Simulation summary

Calculations on the reactant complex of the gas-phase abstraction Rh(EtCp)(chd) + Br → Rh(cyclo[CH2CHCHCHCHCH])(EtCp) + HBr (doublet; chd: 1,3-cyclohexadiene) with ωB97X-D3(BJ) yield a C–H distance (bond broken in the reaction) of 1.10 Å, a Mayer bond order (MBO) of the C–H bond cleaved during the reaction of 0.91, a bromine–hydrogen distance for the bond that the reaction forms of 2.66 Å and a bromine-hydrogen bond order from Mayer analysis for the bond that the reaction forms of 0.00.